Task: estimate the PBE result for Cs2SnICl5 (space group I4mm).
Answer: lattice constant a 7.925 Å, lattice constant c 10.66 Å, density 3.416 g/cm³, mean distance to the nearest neighbour 2.834 Å, shortest distance from Cl to its first shell of neighbours 2.464 Å and longest distance from Cl to its first shell of neighbours 2.494 Å